Simulation summary

formula  system  method  remark  result
amorphous SiO2 surface with 4.1 OH groups per nm²  band of the antisymmetric C-H stretch of CH3 bonded to N (the lower in wavenumber of 2 such; one mode per cell) at the reacting site after the step O-H* + SiMe3(NMe2) → O-SiMe2(NMe2)* + CH4, slab model with a cell area of 1.5 nm²  PBEsol  not checked against measurements; one small patch, and a learned potential made the glass; the product may have lower forms; rough, from few k-points  infrared intensity (per cell, summed over both in-plane directions) 45 km/mol
otherwise H-passivated (110) surface of Si  band of the Si-H stretch of SiH bonded to Ge and two Si (one mode per cell) at the reacting site before the step SiH2Cl* → SiH* + HCl(g) (at two bonded surface atoms (Ge-SiH2Cl and Ge-H)), slab model with a cell area of 1.3 nm²  r2SCAN+rVV10  not checked against measurements; this method's intensities are noisy on Si and Ge, and weak ones by twofold or more  infrared intensity (per cell, field normal to the surface) 5.8 km/mol
hydroxyl-terminated monoclinic HfO2(-111) with 2.3 terminal and 2.3 bridged OH per nm²  band of the bend of OH bonded to two Hf (the highest in wavenumber of 4 such; one mode per cell) at the reacting site before the step (O)2HfCl2* + H2O → (O)2HfCl(OH)* + HCl (earlier: HfCl4 binds at O-H and loses Cl as HCl, then the grafted group loses Cl as HCl to another O-H), slab model with a cell area of 1.3 nm²  r2SCAN+rVV10  not checked against measurements  infrared intensity (per cell, field normal to the surface) 1.1 km/mol
hydroxylated α-Al2O3(0001) with a bridging OH density of 15.3 nm⁻²  band of the rock of CH3 bonded to O (6 modes per cell) at the reacting site after the step O-H* + Hf(OMe)4 → O-Hf(OMe)3* + MeOH, slab model with a cell area of 1.4 nm²  r2SCAN+rVV10  not checked against measurements; the product may have lower forms  infrared intensity (per cell, field normal to the surface) 13 km/mol
clean AlN(10-10)  band of the rock of NH2 bonded to Al and N (mixed with the twist of NH2 bonded to Al and N; one mode per cell) at the reacting site after the step N2H4(g) → N2H3* + H* (at two bonded surface atoms (bare Al and bare N)), 1.2 nm² cell  PBEsol  not checked against measurements; the product may have lower forms  infrared intensity (per cell, field normal to the surface) 0.1 km/mol
H-covered Ge(001)-2×1  band of the bend of GeH bonded to two Ge (mixed with the bend of H bonded to two Ge; the lower in wavenumber of 2 such; one mode per cell) at the reacting site after the step H* + H* → H2(g) (with both atoms from the first of two neighbouring top atoms that aren't dimerised (GeH-H and GeH-H); each site atom also has an outer H), 2.6 nm² cell  PBEsol  not checked against measurements; the product may have lower forms  infrared intensity (per cell, field normal to the surface) 0.3 km/mol
β-phase Si3N4 (0001) surface with areal densities of 6.0 NH2/nm² and 6.0 NH/nm²  band of the antisymmetric Si-N stretch of N bonded to two C and Si (one mode per cell) at the reacting site after the step N-H* + SiMe2(NMe2)2 → N-SiMe(NMe2)2* + CH4, slab model with a cell area of 1.5 nm²  PBEsol  not checked against measurements; the product may have lower forms; rough, from few k-points  infrared intensity (per cell, summed over both in-plane directions) 0.7 km/mol
Si0.5Ge0.5(100)-(2×1) with the single dangling bond of every dimer atom passivated by H  band of the bend of SiH bonded to three Ge (2 modes per cell) at the reacting site after the step Si-H* + Hf(NMe2)4 → Si-Hf(NMe2)3* + HNMe2, slab model with a cell area of 1.2 nm²  rev-vdW-DF2  not checked against measurements; one random arrangement of the alloy; the product may have lower forms  infrared intensity (per cell, field normal to the surface) 0.3 km/mol